Calculated properties

Crystal	System	Theory	Remark	(0/-1) charge transition level above the VBM of amorphous Si3N4 [eV]
an N dangling bond (backed by two Si) near the interface of SiO2 on Si3N4 (model 2)	0.9 Å into the amorphous Si3N4 from interface 2	HISS	one site in one model; the same calculation in HSE06 missed its lab check	1.58